Crystal	Space group	Case	measured	Functional	Result
WNbC	P3m1	-	-	r²SCAN	density of states within about 0.2 eV of the Fermi level 0.344 states/eV per atom; mean Fermi velocity 6.649 10⁵ m/s
calcite (CaCO3)	-	(0001)-plane biaxial strain: -0.8%	unstrained CaCO3 (calcite, R-3c): a = 5.018, c = 17.141 Å (natural red vein calcite, minor impurities), density = 2.71 g/cm³ (298 K)	r²SCAN	lattice constant a 4.981 Å; lattice constant c 17.15 Å; density 2.706 g/cm³; mean distance to the nearest neighbour 1.504 Å; shortest distance from O to its first shell of neighbours 1.291 Å; longest distance from O to its first shell of neighbours 1.291 Å